Pb6S5 [#12] was studied in r2SCAN+rVV10, where its energy of formation equals -0.51 eV/atom.

Within r²SCAN, ZrNiPt [#62] is found to have a bulk modulus of 181 GPa.

Within the RPA on formation and cohesion (on r2SCAN's orbitals), Ba3SeO6 [#148] is found to have a cohesive energy by the RPA of 4.53 eV per atom and a formation energy by the RPA of -2.28 eV per atom.

defect pyrochlore sodium antimonate was studied in DD-RSH-CAM with spin-orbit coupling, where its calculated excess of the least direct gap over the band gap by DD-RSH-CAM equals 0.02 eV.